r²SCAN+rVV10 run on bare AlN(11-20), reaction B(C2H5)3(g) → B(C2H5)2* + C2H5* (dissociative adsorption; B(C2H5)2 goes to the N atom and C2H5 to the Al atom) at two bonded surface atoms (bare Al and bare N), simulation cell of area 1.07 nm² finished: post-reaction bond distance R(B-N) of the newly formed bond = 1.43 Å, post-reaction bond distance R(C-Al) of the newly formed bond = 1.98 Å